NbPt2Ni (I4/mmm)
functional: GAM
mean density of states in a window of roughly ±0.2 eV centred on E_F: 0.514 states/eV per atom
average v_F: 4.065 10⁵ m/s
polycrystalline shear modulus in the Voigt-Reuss-Hill approximation: 113.6 GPa
VRH-averaged elastic modulus E: 289.4 GPa
C11: 293.1 GPa
C12: 181.6 GPa

Pd3PtCu4 (P4/mmm, no. 123), P4/mmm configuration, 33% heteroatomic pairs
functional: DFT (PBEsol)
mean density of states in a window of roughly ±0.4 eV centred on E_F: 1.127 states/eV per atom
energy relative to the Im-3m ordering: 4.339 meV per atom

MoSn2S4Se2 (C2/m, no. 12), (001) biaxial strain, ε = +2%
functional: OFR2
mean density of states in a window of roughly ±0.2 eV centred on E_F: 0.346 states/eV per atom
spin polarization near the Fermi level: 61.19 %
maximum local spin moment: 1.525 μB

K4TlInCl6 (C2/m), +1.5% biaxial strain in the (010) plane
functional: HSE06 hybrid DFT
average volume per atom: 33 A^3/atom

CsYMnCl6 (P-31c, no. 163)
functional: BEEF-vdW
net spin moment: 0.6 μB/atom

Mg4IrPtIn2 (P-6m2, no. 187)
functional: vdW-DF3-opt1
computed band-gap energy: 0.0 eV

Ti2TaAl3 (Cmmm, no. 65)
functional: r2SCAN meta-GGA
a: 3.988 Å
b: 11.93 Å
c lattice constant: 4.077 Å
ρ: 6.123 g/cc
mean nearest-neighbor separation: 2.809 Å

C6H10ClNO2 (P-1, no. 2)
functional: HSE06+D3
computed band-gap energy: 6.8 eV

ScAuPd4 (F-43m, no. 216), constrained to the ErAuPd4 lattice
functional: HISS
mean density of states in a window of roughly ±0.2 eV centred on E_F: 0.455 states/eV per atom

HfVNb2N2 (Amm2, no. 38)
functional: PBEsol+DMFT
largest long-lived d-shell local moment in the paramagnetic state: 0.310 μB
largest equal-time local magnetic moment of any d shell: 1.825 μB
quasiparticle mass enhancement: 1.216

Cd2Sn2Se3Te (Amm2, no. 38), constrained to the Pb2Sn2Se3Te lattice
functional: HSE06 hybrid DFT
mean density of states in a window of roughly ±0.2 eV centred on E_F: 0.074 states/eV per atom

TiNiAl6 (C2, no. 5), uniaxial strain ε = -2.4% along [100]
functional: r2SCAN meta-GGA
mean density of states in a window of roughly ±0.4 eV centred on E_F: 0.372 states/eV per atom
energy relative to the unstrained structure: 4.671 meV per atom
uniaxial stress σ (positive in tension): -4.338 GPa

SrMoF6 (R-3, no. 148)
functional: r2SCAN meta-GGA
computed band-gap energy: 0.0 eV

Ag3Cd2SbO6 (C2/m, no. 12), constrained to the Ag3Cd2BiO6 lattice
functional: DFT (PBEsol)
bulk modulus: 88 GPa

Ag2SnSe3 (Cmc21, no. 36)
functional: PET-OMAD-S (machine-learned potential)
average volume per atom: 27 A^3/atom

Ru2O2I3Br (C2, no. 5)
functional: vdW-DF-cx
remark: doubtful: it includes the strain energy of another functional's geometry
formation enthalpy: -0.7 eV/atom

Ba2IrC6 (Fm-3m)
functional: r2SCAN meta-GGA
mean density of states in a window of roughly ±0.2 eV centred on E_F: 0.912 states/eV per atom

Sc2RuNi (P4/mmm, no. 123)
functional: HSE06 hybrid DFT
Debye temperature Θ_D from the average sound velocity: 425.0 K

CaYSe2 (R-3m, no. 166)
functional: WC
mean density of states in a window of roughly ±0.2 eV centred on E_F: 0.378 states/eV per atom
average v_F: 6.177 10⁵ m/s

Mo2WVSe5Te3 (Pm)
functional: PBEsol+DMFT
largest long-lived d-shell local moment in the paramagnetic state: 0.413 μB
largest equal-time local magnetic moment of any d shell: 1.887 μB
quasiparticle mass enhancement: 1.242

Pd5Ag (C2/m, no. 12), (001) biaxial strain, ε = -2%
functional: EAM (force field)
energy relative to the unstrained structure: 11.07 meV per atom
mean in-plane stress σ_∥ (positive = tensile): -6.272 GPa

6H-SiC (P63mc), +3.6% shear strain between [11-20] and [1-100]
functional: DFT (PBEsol)
remark: doubtful: the result may have an error that comes from the set-up or the analysis
effective mass of electrons: 0.41 m₀
observed: unstrained SiC (6H, P63mc): electron mass = 0.61 m_e

Ca2CrNbO6 (C2/m, no. 12)
functional: r2SCAN meta-GGA
net spin moment: 0.3 μB/atom

ZrSn2S4Se2 (Cm, no. 8), uniaxial strain ε = +0.8% along [010]
functional: HSE06+D3
effective mass of electrons: 0.68 m₀